Q: What does PBEsol give for the (10-10) surface of PtAu (P63/mmc) (12.1 Å film)?
A: The work function is 5.61 eV.

Q: What does r2SCAN+SOC give for a neutral Pt vacancy in Pt2BiSb (P-6m2) (32-atom cell, from the pure elements) (remark: doubtful: it includes the strain energy of another functional's geometry)?
A: The E_form is 0.32 eV.

Task: estimate the HSE03 result for the (11-20) surface of Sc2Zr3Zn2 (R3m) (7.2 Å film) (remark: doubtful: it includes the strain energy of another functional's geometry).
Answer: surface energy 1.58 J m⁻²

Q: What does rev-vdW-DF2 give for V3Te4Se2 (Cm, monoclinic)?
A: The density of states within about 0.4 eV of the Fermi energy is 0.640 states/eV per atom and the enthalpy of mixing ΔH_mix from the C2/m end members VTe2 and VSe2 is 7.852 meV/atom.

Task: estimate the PBEsol+SOC result for a cobalt-for-ruthenium substitution (Co(Ru)) (site 5 of 7) in Ru7Rh2Ni (P3m1, trigonal) (14.3% Co doping).
Answer: density of states within about 0.4 eV of the Fermi energy 1.100 states/eV per atom, M_tot per cell 1.876 Bohr magnetons, largest on-site spin moment 1.432 Bohr magnetons and largest single-atom μ_orb (magnitude) 0.078 Bohr magnetons

Task: estimate the PBEsol result for Mn4Ru8Sb3As (Pm-3m, cubic).
Answer: density of states within about 0.4 eV of the Fermi energy 0.571 states/eV per atom, spin polarization near the Fermi level 84.62 %, largest on-site spin moment 3.633 Bohr magnetons, magnetocrystalline anisotropy energy (positive for an easy axis) 0.000 meV/atom, uniaxial magnetocrystalline anisotropy constant Ku (positive for easy axis) 0.000 MJ/m³ and orbital moment of the most magnetic element 0.035 Bohr magnetons

Task: estimate the HSE06 result for TiMoAlN (P-3m1, trigonal).
Answer: density of states within about 0.4 eV of the Fermi energy 0.452 states/eV per atom

Task: estimate the PBEsol result for a lithium-for-magnesium substitution (Li(Mg)) in Ca3MgO4 (Pmmm, orthorhombic) (1-in-4 replacement) (remark: doubtful).
Answer: M_tot per cell 0.447 Bohr magnetons and largest on-site spin moment 0.039 Bohr magnetons

Q: What does r2SCAN give for an indium-for-silicon substitution (In(Si)) in V2Si2O7 (C2/m, monoclinic) (1-in-6 replacement) (remark: doubtful)?
A: The calculated largest gap near EF is 0.492 eV and the calculated E_gap (HOMO-LUMO) is 0.025 eV.

Task: estimate the N12 result for the (001) surface of Hf5Ru6Sn (Immm) (6.8 Å film).
Answer: density of states within about 0.2 eV of the Fermi energy 0.756 states/eV per atom

Q: What does PBEsol give for the (10-10) surface of Ti2TaRu6Al3 (P-3m1) (3.7 Å film)?
A: The surface energy is 2.94 J m⁻².

Task: estimate the r2SCAN result for Co2Ru4Ge2Si (Amm2, orthorhombic).
Answer: volume per atom 13.2 Å^3/atom

Q: What does r2SCAN give for a LaY5Sb6(010) slab (C2/m, monoclinic) (13.1 Å thick)?
A: The mean nearest-neighbour distance is 3.060 Å, the extent of the slab's atomic coordinates along the surface normal is 11.42 Å and the shortest interatomic distance is 2.984 Å.

Q: What does PBEsol give for a neutral vacant platinum site (Va(Pt)) (next to 5 Al and 3 Ni) in Pt2NiAl3 (R3m, rhombohedral) (24-site supercell, all Δμ = 0 relative to the elemental phases)?
A: The E_form is 2.58 eV.

Task: estimate the LDA result for Na substituting for In in InN (F-43m) (1 in 16).
Answer: M_tot per cell 0.000 Bohr magnetons and largest on-site spin moment 0.000 Bohr magnetons

Task: estimate the r2SCAN result for a neutral Ir-on-Ta antisite in LaTa2Ir2 (I4/mmm) (25-atom cell, from the pure elements).
Answer: E_form 0.70 eV

Q: What does HLE16 give for neutral interstitial fluorine (F(i)) in VB2F8 (C2/m, monoclinic) (33 atoms/cell)?
A: The M_tot per cell is 7.999 Bohr magnetons and the largest on-site spin moment is 2.876 Bohr magnetons.

Q: What does LDA give for a gallium-for-germanium substitution (Ga(Ge)) (site 3 of 3) in Ca5Ge3O (Fmmm, orthorhombic) (1-in-12 replacement) (remark: doubtful: it includes the strain energy of another functional's geometry)?
A: The substitution energy E_sub is 0.39 eV.

Q: What does HSEsol give for a Zr5RuCo4(101) slab (P4/mmm, tetragonal) (9.3 Å thick) (remark: doubtful: it includes the strain energy of another functional's geometry)?
A: The surface energy is 2.60 J m⁻².

Q: What does HSE06 give for a neutral vacant oxygen site (Va(O)) (next to 2 Fe) in Ba3Fe2PbO9 (P-3m1, trigonal) (30-site supercell, all Δμ = 0 relative to the elemental phases) (remark: doubtful: it includes the strain energy of another functional's geometry)?
A: The E_form is -0.26 eV.

Task: estimate the HSE06 result for Tl2MnSnBr6 (R-3, rhombohedral).
Answer: volume per atom 34.0 Å^3/atom

Task: estimate the r2SCAN result for Sr2Cu2Zn (C2/m, monoclinic).
Answer: incompressibility 35 GPa

Q: What does r2SCAN give for neutral antimony on the arsenic site (Sb(As)) (site 2 of 2) in InAl4As2Sb3 (Cm, monoclinic) (30-site supercell, all Δμ = 0 relative to the elemental phases)?
A: The E_form is 0.63 eV.

Task: estimate the HSE06 result for an InGa2AlSe6(110) slab (C2/c, monoclinic) (8.4 Å thick).
Answer: ionisation energy 6.38 eV

Q: What does r2SCAN+D3(BJ)-ATM+SOC give for a neutral vacant copper site (Va(Cu)) (13-fold site) in TaCu3 (P4/mmm, tetragonal) (Cu-rich case, periodic cell with 32 atoms)?
A: The E_form is 1.50 eV.

Task: estimate the r2SCAN result for an In3Ga2As2Sb3(11-20) slab (R3m, rhombohedral) (8.8 Å thick).
Answer: mean nearest-neighbour distance 2.602 Å, extent of the slab's atomic coordinates along the surface normal 7.730 Å and shortest interatomic distance 2.417 Å

Task: estimate the PET-OMat-S+D3(BJ) (machine-learned potential) result for a potassium bismuth sulfide(11-20) slab (P-3m1, trigonal) (8.1 Å thick).
Answer: surface energy 0.53 J m⁻²

In experiments on InP (F-43m), the electron affinity is 4.3 eV ((100) face, cleaned and annealed surface, UV photoemission).
Task: estimate the r2SCAN+D3(BJ)-ATM result for an indium phosphide(100) slab (P42/mnm, tetragonal) (10.8 Å thick).
Answer: EA 3.94 eV

Task: estimate the HISS result for a SrCaAg(110) slab (C2/m, monoclinic) (16.1 Å thick) (remark: doubtful: it includes the strain energy of another functional's geometry).
Answer: surface energy 0.56 J m⁻²

Task: estimate the PBEsol result for a Cs2MnF2Cl4(100) slab (I4/mmm, tetragonal) (3.4 Å thick).
Answer: EA 4.75 eV

Task: estimate the HSE06 result for InAsS3Se (P1, triclinic).
Answer: calculated energy gap 2.79 eV

Task: estimate the LDA result for a (010)-oriented film of RbCo3O6 (approximately 13 Å thick, indexed in the unit cell of the ordered structure).
Answer: work function 5.69 eV